Simulation summary

formula & space group & system & theory & remark & result \\
\hline
Mg_3 on clean Si(100)-p(2×2) with buckled dimers & - & no reaction with the surface & r²SCAN+rVV10 & this method missed its lab check; the heaped form may be barely stable, or a saddle & flat-lying to heaped or upright conversion energy 1.46 eV \\
amorphous In-Ga-Zn oxide (In:Ga:Zn = 1:2:1) & - & H atom (neighbours Ga at 1.64 Å (which has 3 O), In at 2.35 Å (4 O); nearest O at 2.76 and 2.80 Å) at an O vacancy holding one H (charge +1; as H on metal; the missing O was bonded to 2 In and 1 Ga; nearest metals Ga at 1.9 Å, In at 2.3 Å, In at 2.3 Å, Zn at 3.0 Å and In at 3.7 Å) & HSE06 on r²SCAN geometries & such values missed their lab check, which had only other elements; a learned potential made the glass & ²H quadrupolar coupling constant (C_Q) 0.061 MHz; asymmetry η_Q of the quadrupole coupling tensor 0.30 \\
rhodium monosilicide & Pnma & Re-for-Si substitution (ReSi), chemical potentials bounded by the elemental phases or spontaneous vacancy formation, competing compounds not considered & optB86b-vdW on r²SCAN geometries & not checked against measurements & heat of solution of bulk rhenium at the Rh-rich limit 2.51 eV; heat of solution of bulk rhenium at the Si-rich limit 4.07 eV \\
gaseous SnH2(NCMe) & - & name: (acetonitrile)dihydridotin & binary-encounter-Bethe (BEB) theory on Hartree-Fock orbitals with an ωB97M-V threshold & this method missed its lab check & maximum total electron-impact ionization cross section 11.6 Å² \\
reaction Ni(CH2CHCH2)(Cp)* → Ni(CH2CHCH2)* + (Cp)* on Ni/Si-terminated NiSi(111) precovered with 2.6 H per nm² & - & slab area 1.16 × 10⁻¹⁴ cm² per cell & RPBE//rev-vdW-DF2 & the barrier may be too high, as the path starts above the reactants' lowest state; the layer rearranges into a higher form than its reference, and a lower one may exist; DFT didn't follow the whole path & transition-state energy referenced to the vapour-phase reactant 0.80 eV \\
intermediate of the gas-phase ligand exchange NiH(tmeda)Cl + BH3 → NiH2(tmeda) + BH2Cl & - & triplet, with both the old and the new bonds; tmeda: tetramethylethylenediamine & ωB97X-D3(BJ) & - & r(Ni–Cl) of the scissile bond 2.38 Å; MBO(Ni–Cl) for the bond broken during the reaction 0.42; r(B–H) of the scissile bond 1.25 Å; MBO(B–H) for the bond broken during the reaction 0.73; Ni-H internuclear distance for the bond formed in going from reactants to products 1.83 Å; Mayer bond order of the new Ni–H bond made by the reaction 0.23 \\
amorphous SiO2 with 4.1×10¹⁴ OH/cm² & - & reaction O-H* + O-GeH3* → (O)2GeH2* + H2 (later ligand exchange; following O-H* + Ge2H6 → O-GeH3* + GeH4; the grafted Ge is bonded to one O of the surface; GeH3 = germyl), slab model with a 1.45 nm² lateral cell & HSE06-D3(BJ)//r²SCAN+rVV10 & not checked against measurements; one patch of a glass that a learned potential made & reaction energy to the separated products at the best site found 0.21 eV \\
sapphire (aluminium oxide) & - & N–vacancy defect pair (NO–VO), overall spin moment 1 μB when the defect charge is +2, 0 μB when it is +1, metastable arrangement when it is +1 & HISS & such barriers missed their lab check, and real ones can be far lower & classical hole trapping barrier from configuration-coordinate potential energy curves, defect charge +1 before capture 0.18 eV; nonradiative hole capture barrier in the Marcus approximation, charge state +1 before capture 0.15 eV \\
Zn on Hf's site near the interface of amorphous HfO2 on amorphous InGaZn4O7 & - & 2.5 Å into the amorphous HfO2 from interface 1, at a site bonded to 7 O & TASK & one site in one model; involves a charge at which the stack's own anions bond to each other; not converged with the cell's size; the same calculation in HSE06 missed its lab check & effective correlation energy U_eff at charge state +1 -0.75 eV \\
V_O + H near the interface of a-HfO2 on a-Al2O3 & - & 1.9 Å from interface 1 on the amorphous Al2O3 side & HSE06 & one site in one model; the passivant doesn't stay bonded at the defect; this method missed its lab check & one third of the trace of the 27Al hyperfine tensor A, atom with the most spin, charge state +2 808.7 MHz \\
amorphous In-Ga-Zn-O (In:Ga:Zn = 4:1:1) & - & In atom (bonded to 6 O; to 5 O without the defect; 3.92 Å from the defect) at an O vacancy holding one H (charge -1; as H on metal; the missing O was bonded to 4 In; nearest metals In at 1.6 Å, In at 2.0 Å, In at 2.3 Å, In at 2.7 Å and In at 3.8 Å) & HSE06 on r²SCAN geometries & such values missed their lab check, which had only other elements; a learned potential made the glass; it may ionize in a larger cell; metals trap two of the electrons, and in HSE06 such forms are almost never as stable as charge +1 & ¹¹⁵In C_Q -236 MHz \\
gas-phase dissociation SbMe2Ph⁺ → SbMePh + CH3⁺ & - & - & ωB97M-V//ωB97X-D3(BJ) & not checked against measurements & dissociation energy at 0 K 4.53 eV \\
gallium(III) arsenide & - & B–H defect pair (B_{Ga}–H_{i}), charge 0, spin 1/2, about C3v symmetry, nucleus: B with 1 H at 1.23 Å and 3 As at 2.12 Å, part of the defect, 3.25 Å from the atom with the most spin & r²SCAN on HSE06 geometries & in a test radical the isotropic part was over 25% off the all-electron value & isotropic ¹¹B hyperfine coupling constant 112 MHz; A_dip(¹¹B) (A∥ = A_iso + 2A_dip) 12.4 MHz \\
bare Ni(111) & - & reaction MoCl5 → MoCl4* + Cl* (dissociative adsorption), 0.83 nm² cell & r²SCAN+rVV10 & - & net charge of the reacting Ni atom from Bader analysis of the transition state 0.13 e; net charge of the reacting Mo atom from Bader analysis of the transition state 1.48 e; net charge of the reacting Cl atom from Bader analysis of the transition state -0.53 e \\
anatase TiO2 & I41/amd & Mn on Ti's site, charge 0, spin 3/2, about D2d symmetry, nucleus: Mn with 6 O at 1.89 to 1.90 Å, part of the defect and with the most spin & HSE06 & - & Voronoi spin population of the atom 2.917 electrons; integrated s spin density inside the atomic PAW sphere 0.015 electrons; p-orbital spin population in the atom's PAW sphere 0.031 electrons; atomic d spin population ρ_d (PAW sphere) 2.880 electrons \\
amorphous In-Ga-Zn-O (In:Ga:Zn = 3:1:2) & - & O atom (bonded to 1 Ga and 3 Zn; 3.60 Å from the defect) at an O vacancy with one H 2.8 Å away (charge -1; as H on metal; the missing O was bonded to 2 In, 1 Ga and 1 Zn; the metals nearest to the vacant site are In at 1.5 Å, In at 2.1 Å, Zn at 2.2 Å, Ga at 2.2 Å and Ga at 3.4 Å) & LAK on r²SCAN geometries & such values missed their lab check; a learned potential made the glass; metals trap two of the electrons, and in HSE06 such forms are almost never as stable as charge +1 & ¹⁷O QCC (C_Q) -2.92 MHz \\